formula; symmetry; theory; remark; magnetization M [Bohr magnetons per atom]
Mg2Ni5O8; Immm; r2SCAN+U; the magnetic order is undecided; 0.14